Mg4PtSn3 [P4/mmm] / r2SCAN / volume per atom: 21 Å³ per atom